formula, system, functional, remark, out-of-plane IR intensity per cell [km/mol]
otherwise Cl-covered Si(001)-2×1, "band of the Se-H stretch of SeH bonded to Si (one mode per cell) at the reacting site after the step H2Se(g) → SeH* + H* (at the two atoms of one dimer (bare Si and bare Si)), 2.4 nm² cell", r2SCAN+rVV10, "not checked against measurements; this method's intensities are noisy on Si and Ge, and weak ones by twofold or more; the product may have lower forms", 0.2
α-cristobalite SiO2(101) with 4.9 single silanols per nm², "band of the symmetric Si-O stretch of O bonded to C and Si (mixed with the skeletal bend at Si bonded to C and three O; one mode per cell) at the reacting site after the step O-H* + Si(nPr)(OMe)3 → O-Si(nPr)(OMe)2* + MeOH, 1.6 nm² cell", DFT-PBEsol, not checked against measurements; the product may have lower forms, 23
β-Si3N4(0001) covered with NH2 (6.0 nm⁻²) and NH (6.0 nm⁻²), "band of the scissor of NH2 bonded to Si (7 modes per cell) at the reacting site before the step N-H* + MoCl5 → N-MoCl4* + HCl, 1.5 nm² cell", r2SCAN+rVV10, not checked against measurements, 210